Simulation summary

compound & symmetry & system & functional & result \\
\hline
ZrTi6Sn4 & R-3m, rhombohedral & - & HISS & DOS near EF (about ±0.4 eV) 0.672 states/eV per atom \\
Zr5FePt2 & Pbam & - & r2SCAN+rVV10 & DOS near EF (about ±0.4 eV) 0.854 states/eV per atom \\
Hf3Zr7Ga3Sb3 & P-62m & neutral Hf-on-Zr antisite (15-fold site), 32-atom cell & DFT (r2SCAN) & DOS near EF (about ±0.4 eV) 0.549 states/eV per atom \\
Ti2NbFe & Cmmm & - & AM05 & DOS near EF (about ±0.4 eV) 0.889 states/eV per atom \\
GaAl3N3As & P3m1, trigonal & neutral missing As atom (VAs), 32-atom cell & DFT (LDA) & DOS near EF (about ±0.4 eV) 0.139 states/eV per atom \\
YbPdTl & P31m, trigonal & In dopant on a Tl site (InTl), 1 in 9 & HISS & DOS near EF (about ±0.4 eV) 0.373 states/eV per atom \\
Ag7In2Ga2Sn & Cmmm & - & hybrid DFT (HSE06) & DOS near EF (about ±0.4 eV) 0.271 states/eV per atom \\
Ca2TiPt3Si4 & P-4m2, tetragonal & - & HSE03 & DOS near EF (about ±0.4 eV) 0.399 states/eV per atom \\
YIr6Ge3Si & P-6m2, hexagonal & neutral Ir interstitial (Ir_i), 33-atom cell & HISS & DOS near EF (about ±0.4 eV) 0.255 states/eV per atom \\
Na2MnSnO4 & P2/m, monoclinic & Al dopant on a Mn site (AlMn), 1 in 4 & DFT (r2SCAN) & DOS near EF (about ±0.4 eV) 0.055 states/eV per atom; near-EF spin polarization -1.77 %; total spin magnetic moment of the cell 14.93 μB; largest on-site spin moment 4.398 μB \\
Sr2CuO2Cl2 & I4/mmm & neutral Sr vacancy, 35-atom cell & DFT (r2SCAN) & DOS near EF (about ±0.4 eV) 0.190 states/eV per atom \\
MgV2O4 & Imma, orthorhombic & Sb dopant on a Mg site (Sb_Mg), 1 in 4 & DFT (PBEsol) & DOS near EF (about ±0.4 eV) 0.455 states/eV per atom; near-EF spin polarization 83.29 %; total spin magnetic moment of the cell 17 μB; largest on-site spin moment 1.803 μB \\
MgMnSn & P4/nmm, tetragonal & - & DFT (PBEsol) & DOS near EF (about ±0.4 eV) 0.643 states/eV per atom; near-EF spin polarization -23.24 %; largest on-site spin moment 2.467 μB \\
Sr2MgAu3Al4 & P-4m2, tetragonal & neutral missing Al atom (VAl) (site 2 of 3), 30-atom cell & hybrid DFT (HSE06) & DOS near EF (about ±0.4 eV) 0.432 states/eV per atom \\
Ca6Au5Cu & Cmmm, orthorhombic & neutral missing Au atom (VAu) (site 3 of 3), 36-atom cell & r2SCAN+SOC & DOS near EF (about ±0.4 eV) 0.575 states/eV per atom \\
Ag2Cu3Al8 & Cmmm, orthorhombic & neutral Ag on the Cu site (AgCu) (14-fold site), 26-atom cell & DFT (r2SCAN) & DOS near EF (about ±0.4 eV) 0.237 states/eV per atom \\